Simulation summary

1. a-InGaZnO (In:Ga:Zn = 3:2:1), O atom (bonded to 2 In and 2 Zn at 1.97 to 2.21 Å), defect-free, quenched sample 3: r2SCAN (remark: such values missed their lab check; a learned potential made the glass) ¹⁷O quadrupolar coupling constant C_Q 2.96 MHz, quadrupolar asymmetry parameter ηQ 0.89
2. CCHCHCHCC adsorbed on Ir(111) precovered with 3.9 N per nm², 1.03 nm² cell: rev-vdW-DF2 closest C(ads)–Ir(surf) contact 1.99 Å, max. C-C bond length (adsorbate) 1.42 Å, intra-adsorbate C–H bond length 1.09 Å
3. a-In-Ga-O (cation ratio In:Ga = 2:1), O atom (bonded to 2 In and 1 Ga; 2.87 Å from the defect) (the higher in coupling of 2 such) at interstitial H (charge -1; as H on metal; nearest metals Ga at 1.6 Å, In at 2.1 Å, In at 2.6 Å, In at 3.2 Å and In at 3.5 Å): r2SCAN (remark: such values missed their lab check; a learned potential made the glass; usually not the lowest form at this charge) ¹⁷O quadrupolar coupling constant C_Q 5.24 MHz, quadrupolar asymmetry parameter ηQ 0.77
4. VSi2 [P6222], interstitial He, most stable site, He taken from He gas: RPBE on rescaled r2SCAN geometries (remark: not checked against measurements) dissolution energy neglecting zero-point vibrations 5.17 eV, solution energy including r2SCAN zero-point energy 5.30 eV
5. gas-phase protolysis TiCpCl3 + CH3OH → Ti(CH3O)Cl3 + CpH: ωB97M-V//ωB97X-D3(BJ) Eckart transmission coefficient for the highest-energy transition state at 100 °C 3.3, Eckart transmission coefficient for the highest-energy transition state at 200 °C 2, Eckart transmission coefficient for the highest-energy transition state at 300 °C 1.6, Eckart transmission coefficient for the highest-energy transition state at 400 °C 1.4
6. cubic aluminium arsenide, nearest-neighbor Va_{Al}–O_{As} pair, charge -2, C3v symmetry, local vibrational mode: the 4th highest of 4, 2-fold degenerate, in a phonon gap: r2SCAN (remark: its lab check passed, but had no case like this) Δω_harm (¹⁶O → ¹⁸O at the defect O) -2.0 1/cm
7. WSi2 [I4/mmm], W-Si divacancy: RPBE + transition-state theory with r2SCAN vibrations (remark: the same calculation in r2SCAN missed its lab check on diffusion in compounds; a lower path may exist; uses lower magnetic states in which it wasn't relaxed; an unusually large prefactor, for which the harmonic approximation is untested) log10 Dd ∥ c (defect diffusivity in cm²/s, T = 300 °C) -44.6
8. additional H atom in a-Ta50Si20N30, mean over cells, no tunneling: r2SCAN + harmonic transition-state theory (remark: not checked against measurements; for H in metallic glasses such barriers are mostly above the measured ones; a learned potential made the glass; may be off by several orders of magnitude) log10 of the diffusion coefficient in m²/s at 25 °C -24.1, log10 of the diffusion coefficient in m²/s at 100 °C -20.5, log10 of the diffusion coefficient in m²/s at 400 °C -14.1
9. quartz (silicon dioxide) [P3221, No. 154], nearest-neighbor O_{i}–S_{O} pair, charge -1, spin 1/2, about C1 symmetry, nucleus: O with 2 Si at 1.57 to 1.71 Å, 2.72 Å from the atom with the most spin: DD-PBE0 on HSE06 geometries (remark: this charge is never the stable one) ¹⁷O Fermi contact term -0.64 MHz, A_dip(¹⁷O) (A∥ = A_iso + 2A_dip) -2.26 MHz, ¹⁷O quadrupole coupling constant -5.45 MHz, Voronoi atomic spin population ρ 0.014 electrons
10. gaseous VCl4, name: vanadium tetrachloride: binary-encounter-Bethe (BEB) theory on G0W0 levels//ωB97X-D3(BJ) (remark: not checked against measurements) kiz (Maxwellian, Te = 2 eV) 2.6e-16 m³/s, kiz (Maxwellian, Te = 3 eV) 2.7e-15 m³/s, kiz (Maxwellian, Te = 5 eV) 2e-14 m³/s, kiz (Maxwellian, Te = 10 eV) 1.1e-13 m³/s
11. a single Pt adatom on one layer of pseudomorphic Ru on Pt(111): RPBE (remark: not checked against measurements; the added element's arrangement is assumed) surface migration energy by the hopping mechanism, easiest direction 0.449 eV
12. BCl3 + (CH3)3CNH2 → BCl2NHC(CH3)3 + HCl (gas-phase protonolysis): ωB97X-D3(BJ) R_B–Cl (reacting bond in reactant 1) 1.74 Å, Mayer bond order of the reacting B-Cl bond in the first reactant 1.33, q(B) (Hirshfeld, reactant 1) 0.16 e, reacting H-N bond distance in reactant 2 1.02 Å, Mayer's bond order for the reacting hydrogen-nitrogen bond in the second-listed reactant 0.99
13. W(110) with its terrace covered by 0.9 F per nm², etch step *WOF + *F → WOF2(g) (the W is an adatom, and takes F from the terrace), 1.13 nm² cell: RPBE//r2SCAN+rVV10 (remark: not checked against measurements) reaction energy with the adsorbed products as the final state 0.27 eV
14. the reaction Rh(acac)* + O* → Rh(CH3C(O)CHC(CH2)O)* + OH* on Rh(100), acac: acetylacetonate: optB88-vdW//rev-vdW-DF2 (remark: the same calculation in rev-vdW-DF2 missed its lab check) E_act vs. separately adsorbed reactants 1.12 eV
15. aqueous cleavage of the B-O bond of [BF3-OSiH3]⁻ (a cluster model of borosilicate glass) by acid hydrolysis with H3O⁺, 3 further explicit waters, etchant at 1 mol/L, direct path with no adduct: DLPNO-CCSD(T)/CBS//B3LYP-D4 plus ωB97M-V/SMD solvation (remark: this method missed its lab check) Gibbs free energy barrier at 25 °C (largest rise from the reactants or any preceding minimum) 95.0 kJ mol⁻¹, log10(k_Eyring/s⁻¹) per bond at 25 °C with 1 mol/L etchant -3.9
16. nitrided SiO2 on the (0001) and (000-1) faces of 4H-SiC, C atom (bonded to 4 Si at 1.87 to 1.90 Å; 2.4 Å from the defect's centre; 3.3 Å into the 4H-SiC from the interface at the C face (000-1) of 4H-SiC) at interstitial H (charge 0; spin moment 1 μB; 2.1 Å into the 4H-SiC from the interface at the C face (000-1) of 4H-SiC) in a stack: HSE06 (remark: one small model of the interface) ground-state C partial charge from intrinsic atomic orbitals -1.07 e